An In atom (bonded to 6 O; 2.56 Å from the defect) at interstitial H (charge -1; as a hydroxyl; nearest metals Zn at 2.4 Å, Zn at 2.5 Å, In at 2.6 Å, Zn at 3.0 Å and Ga at 3.4 Å) in a-InGaZnO₄ was studied in r2SCAN meta-GGA (remark: such values missed their lab check, which had only other elements; a learned potential made the glass; metals trap two of the electrons, and in HSE06 such forms are almost never as stable as charge +1), where its ¹¹⁵In quadrupolar coupling constant C_Q equals -201 MHz and its EFG asymmetry parameter η equals 0.10.